According to PBE0-D3(BJ)//ωB97X-D3(BJ), the gas-phase ion-pair formation e⁻ + TaCl4(dmp) → TaCl4⁻ + dmp⁺ (rearranged) + e⁻ (dmp: 3-dimethylaminopropyl) (remark: not checked against measurements; a ground state's spin is unsure) has a thermochemical threshold at 0 K of 6.37 eV.

According to ωB97M-V//ωB97X-D3(BJ), ion-pair production in the gas phase (e + W(CO)₅(N₂) → CO⁺ + W(CO)₄(N₂)⁻ + e) (remark: not checked against measurements) has a thermochemical threshold at 0 K of 14.17 eV.

According to ωB97M-V//ωB97X-D3(BJ), the gas-phase dissociative ionization e⁻ + 1-C4F8 → CF2CFCF2CF2 + F⁺ + 2 e⁻ (parent molecule: octafluoro-1-butene) has a thermochemical threshold at 0 K of 22.81 eV.

According to CCSD(T)//ωB97X-D3(BJ), the gas-phase dissociative ionization e⁻ + GeMe2I2 → GeMe2I + I⁺ + 2 e⁻ (remark: not checked against measurements) has a thermochemical threshold at 0 K of 13.14 eV.

At the ωB97M-V//ωB97X-D3(BJ) level, the gas-phase dissociative ionization e⁻ + ReO2 → ReO + O⁺ + 2 e⁻ (remark: not checked against measurements; a ground state's spin is unsure; lacks the spin-orbit correction) shows a thermochemical threshold at 0 K of 20.41 eV.

At the ωB97M-V//ωB97X-D3(BJ) level, the gas-phase ion-pair formation e⁻ + Ir(O)H2 → Ir(O)H⁺ + H⁻ + e⁻ (remark: not checked against measurements) shows a thermochemical threshold at 0 K of 11.53 eV.

According to B2GP-PLYP-D3(BJ)//ωB97X-D3(BJ), the gas-phase dissociative ionization e⁻ + MoCp(OH) → Mo(OH) + Cp⁺ + 2 e⁻ (remark: not checked against measurements) has a thermochemical threshold at 0 K of 12.54 eV.

According to B2GP-PLYP-D3(BJ)//ωB97X-D3(BJ), the gas-phase dissociative electron attachment e⁻ + GeMeF → GeF⁻ + CH3 (remark: not checked against measurements) has a thermochemical threshold at 0 K of 1.81 eV.

According to ωB97M-V//ωB97X-D3(BJ), the gas-phase dissociative ionization e⁻ + SnF3(NH2) → SnF2(NH2) + F⁺ + 2 e⁻ (remark: not checked against measurements) has a thermochemical threshold at 0 K of 22.07 eV.

At the r2SCAN-D4//ωB97X-D3(BJ) level, the gas-phase dissociative electron attachment e⁻ + BH(NEtMe) → B(NEtMe) + H⁻ (remark: not checked against measurements) shows a thermochemical threshold at 0 K of 2.58 eV.

At the ωB97M-V//ωB97X-D3(BJ) level, the gas-phase dissociative electron attachment e⁻ + Ta(NEt)Br3 → TaBr3 + NEt⁻ (remark: not checked against measurements; a ground state's spin is unsure) shows a thermochemical threshold at 0 K of 5.92 eV.

At the r2SCAN-D4//ωB97X-D3(BJ) level, the gas-phase dissociative electron attachment e⁻ + RuMeF3 → RuMeF2 + F⁻ (remark: not checked against measurements; a ground state's spin is unsure) shows a thermochemical threshold at 0 K of 0.27 eV.

At the ωB97M-V//ωB97X-D3(BJ) level, the gas-phase dissociative ionization e⁻ + V(O)Me → VO⁺ + CH3 + 2 e⁻ (remark: not checked against measurements) shows a thermochemical threshold at 0 K of 9.61 eV.

At the ωB97M-V//ωB97X-D3(BJ) level, dissociative electron ionisation of an isolated IrCl(NH₂) molecule into Ir(NH₂)⁺, atomic chlorine and 2 outgoing electrons (remark: not checked against measurements; a ground state's spin is unsure) shows a thermochemical threshold at 0 K of 11.91 eV.

At the r2SCAN-D4//ωB97X-D3(BJ) level, dissociative electron ionisation of an isolated PFCl₂ molecule giving neutral PFCl, Cl⁺ and 2 outgoing electrons (remark: not checked against measurements) shows a thermochemical threshold at 0 K of 16.48 eV.

According to CCSD(T)//ωB97X-D3(BJ), the gas-phase dissociative ionization e⁻ + SiMe3(NHSiMe3) → SiMe3 + NHSiMe3⁺ (rearranged) + 2 e⁻ (remark: not checked against measurements) has a thermochemical threshold at 0 K of 10.69 eV.

At the ωB97M-V//ωB97X-D3(BJ) level, the reaction BH₂(PH₃)(g) + e⁻ → BH₂(g) + PH₃⁺(g) + 2e⁻ (remark: not checked against measurements) shows a thermochemical threshold at 0 K of 11.33 eV.

At the PBE0-D3(BJ)//ωB97X-D3(BJ) level, the gas-phase negative-ion formation process GaCl + e⁻ → Cl + Ga⁻ (remark: not checked against measurements; an atom's spin-orbit lowering may be too small) shows a thermochemical threshold at 0 K of 4.40 eV.

At the PBE0-D3(BJ)//ωB97X-D3(BJ) level, electron-impact dissociative attachment of MoClI gas forming MoCl and I⁻ (remark: not checked against measurements) shows a thermochemical threshold at 0 K of -0.31 eV.

According to CCSD(T)//ωB97X-D3(BJ), the gas-phase ionizing electron–RuH₂F collision yielding F + RuH₂⁺ + 2e with the ion in a rearranged structure (remark: not checked against measurements; a species has a lower, rearranged form) has a thermochemical threshold at 0 K of 11.58 eV.

At the B2GP-PLYP-D3(BJ)//ωB97X-D3(BJ) level, the gas-phase dissociative electron attachment e⁻ + GaCl2(OtBu) → GaCl(OtBu) + Cl⁻ (remark: not checked against measurements) shows a thermochemical threshold at 0 K of 0.67 eV.

According to ωB97M-V//ωB97X-D3(BJ), dissociative electron ionisation of an isolated PtF₆ molecule giving neutral PtF₅, F⁺ and 2 outgoing electrons (remark: not checked against measurements) has a thermochemical threshold at 0 K of 19.34 eV.

According to CCSD(T)//ωB97X-D3(BJ), the gas-phase DEA pathway of TaCl(NH₂) with TaCl⁻ as the ionic fragment and NH₂ as the neutral fragment (remark: not checked against measurements; a ground state's spin is unsure) has a thermochemical threshold at 0 K of 3.41 eV.

According to CCSD(T)//ωB97X-D3(BJ), the gas-phase ion-pair formation e⁻ + HF → F⁻ + H⁺ + e⁻ (remark: not checked against measurements) has a thermochemical threshold at 0 K of 16.06 eV.

According to B2GP-PLYP-D3(BJ)//ωB97X-D3(BJ), electron-impact dissociative attachment of CHF₂OCH₃ gas forming CH₃OCHF and F⁻ (parent molecule: difluoromethyl methyl ether) (remark: not checked against measurements) has a thermochemical threshold at 0 K of 1.85 eV.

According to CCSD(T)//ωB97X-D3(BJ), dissociative electron ionisation of an isolated CoBr₃ molecule giving neutral CoBr₂, Br⁺ and 2 outgoing electrons (remark: not checked against measurements; a large triples correction) has a thermochemical threshold at 0 K of 13.03 eV.

At the ωB97M-V//ωB97X-D3(BJ) level, the gas-phase dissociative electron attachment e⁻ + Al(allyl)Me2 → Al(allyl)Me + CH3⁻ (remark: not checked against measurements) shows a thermochemical threshold at 0 K of 3.46 eV.

At the PBE0-D3(BJ)//ωB97X-D3(BJ) level, the gas-phase dissociative ionization e⁻ + GaCl(OMe) → GaCl + OCH3⁺ (rearranged) + 2 e⁻ (remark: not checked against measurements) shows a thermochemical threshold at 0 K of 8.75 eV.

At the B2GP-PLYP-D3(BJ)//ωB97X-D3(BJ) level, the gas-phase dissociative electron attachment e⁻ + GaMe(O2CH) → Ga(O2CH) + CH3⁻ (remark: not checked against measurements) shows a thermochemical threshold at 0 K of 1.07 eV.

According to ωB97M-V//ωB97X-D3(BJ), the gas-phase dissociative electron attachment e⁻ + InH2(OMe) → InH(OMe)⁻ + H (remark: not checked against measurements) has a thermochemical threshold at 0 K of 1.14 eV.

At the ωB97M-V//ωB97X-D3(BJ) level, the gas-phase ion-pair formation e⁻ + GaMe2(NHMe) → GaMe2⁻ + NHMe⁺ (rearranged) + e⁻ (remark: not checked against measurements) shows a thermochemical threshold at 0 K of 8.62 eV.

According to ωB97M-V//ωB97X-D3(BJ), the gas-phase dissociative ionization e⁻ + BBr3(NCMe) → BBr3⁺ + MeCN + 2 e⁻ (NCMe: acetonitrile) (remark: not checked against measurements) has a thermochemical threshold at 0 K of 10.83 eV.